First-principles data

According to DFT-r2SCAN, Ti$_2$NiAg$_2$ [I4/mmm] (remark: the magnetic order is undecided) has a largest atomic moment of 0.64 μB, a magnetisation of 0.35 T, a size of the spin polarisation at Fermi level of 36 % and a lead of parallel spins over the best other order of 3 meV per magnetic atom.

At the G0W0@r2SCAN, with the vacuum from r2SCAN level, a Ba$_2$SrTi$_2$O$_7$(001) slab [I4/mmm] shows an ionisation energy by G0W0 of 4.15 eV and an electron affinity by G0W0 of 0.41 eV.